First-principles data

When the gas-phase reaction Ir(acac)(cod) + H2 → IrH(cod) + Hacac (acac: acetylacetonato, cod: 1,5-cyclooctadiene) is calculated with r2SCAN-D4//PBE0-D3(BJ) (remark: not checked against measurements), the enthalpy of reaction at 298 K is 194.2 kJ mol⁻¹. When a C atom (bonded to 2 H and 2 C; 3.4 Å above the adsorbate-free surface's top heavy atom) of intact adsorbed HexSH on clean Ru(0001) surface (θ = 0.99 nm⁻²) is calculated with r2SCAN ΔSCF on r2SCAN+rVV10 geometries (remark: its lab check passed, but had no case like this; at best metastable, as a reacted form is lower), the C 1s core-level binding energy relative to EF (calibrated against one experimental peak) is 284.78 eV. We ran r2SCAN+rVV10 on a rearranged OH-bearing amorphous Al2O3 surface at an adsorbed HF coverage of 7.2 nm⁻² (1.11 nm² supercell) (remark: a rebuilt layer, which a real surface needn't reach; one patch of a glass that a learned potential made) and found that its highest occupied state of the slab's upper half relative to the vacuum level is -7.94 eV and its E_LUMO − E_vac for the upper half of the slab is -3.05 eV. When a surface Ni atom (bonded to 6 Al and 4 Ni, and to Al of the adsorbate; 0.2 Å below the adsorbate-free surface's top heavy atom) beside intact adsorbed AlCl3 on clean (110) surface of NiAl (θ = 1.08 nm⁻²) is calculated with r2SCAN+rVV10, the shortest Ni–Al bond length is 2.39 Å, the d_max(Ni–Al) is 2.51 Å, the Ni-Ni bond length (min) is 2.75 Å, the d_max(Ni–Ni) is 2.90 Å and the distance from surface Ni to the bonded Al atom of the adsorbate is 2.32 Å. We ran r2SCAN+rVV10 on HF/Si(100) at a coverage of 1.7 HF per nm², starting from the clean p(2×2) buckled-dimer surface (1.18 nm² supercell) and found that its mean Bader charge of added F bonded to 1 Si is -0.88 e and its mean bonded F-Si interatomic distance, added F attached to 1 Si is 1.610 Å. We ran r2SCAN+rVV10 on the reaction Hf(HCOO)* + F* + HCOOH(g) → Hf(HCOO)2* + HF(g) at a top Hf atom (originally bonded to already come out onto the surface, 6.3 Å from its site, and has 6 F) on fluorinated monoclinic HfO2(-111), with 18.3 F per nm² (in a rebuilt form of the surface, 1.31 nm² cell) (remark: not checked against measurements; the surface has many rebuilt forms, and lower ones may exist; the surface is metastable, as it has a lower form) and found that its reaction energy of the ligand's uptake is -0.67 eV. When one H2O molecule in low-density amorphous SiO2 (at the transition state in the bottleneck of one simulation cell, centered 3.02 Å from the nearest atom of the unperturbed glass, shortest contact H···O 2.19 Å) is calculated with r2SCAN+rVV10 (remark: the glass is a bond-switching model; what the saddle joins is unconfirmed; a lower path may be missing; the top is approximate, as no saddle converged), the net Bader charge on the molecule is -0.02 e, the r_max (longest bond in the molecule) is 0.967 Å, the maximum atomic displacement of the glass is 0.05 Å and the ΔE_strain of the amorphous host is 0.01 eV. We ran r2SCAN on one H sitting in an O vacancy of amorphous In-Zn oxide having In:Zn = 1:2 (defect charge state +1, H forming bonds of 1.64 Å with Zn and of 1.89 and 2.45 Å with In, minimum H–O separation 2.66 Å) (remark: a learned potential made the glass; this method's wavenumbers just missed their lab check) and found that its ω_max of H (harmonic) is 1558 cm⁻¹ and its Bader charge of H is -0.44 e.